Ba7Mn8V2O10F23 in Cmmm was studied in r2SCAN+U, where its electrons per atom (filled shells, Ba 5p) equals 5.9, its band centre from the Fermi level (filled shells, Ba 5p) equals -12.03 eV, its electrons per atom (filled shells, Mn 3d) equals 5.0, its band centre from the Fermi level (filled shells, Mn 3d) equals -3.30 eV, its electrons per atom (filled shells, V 3d) equals 2.9 and its band centre from the Fermi level (filled shells, V 3d) equals -4.75 eV. Nb14VSn in P4/mmm was studied in DFT-r2SCAN, where its electrons per atom (filled shells, Sn 5p) equals 2.9 and its band centre from the Fermi level (filled shells, Sn 5p) equals -3.37 eV. Within DFT-r2SCAN, K3Y3RhO8 in R-3m is found to have an electrons per atom (filled shells, K 3p) of 5.9, a band centre from the valence band top (filled shells, K 3p) of -13.15 eV, an electrons per atom (filled shells, Y 4d) of 1.2, a band centre from the valence band top (filled shells, Y 4d) of -3.13 eV, an electrons per atom (filled shells, Rh 4d) of 7.0 and a band centre from the valence band top (filled shells, Rh 4d) of -3.07 eV. Within r2SCAN+U, Fe3O2(O2)3 in R-3m is found to have an electrons per atom (filled shells, Fe 3d) of 5.7, a band centre from the Fermi level (filled shells, Fe 3d) of -6.22 eV, an electrons per atom (filled shells, O 2p) of 4.6 and a band centre from the Fermi level (filled shells, O 2p) of -4.37 eV.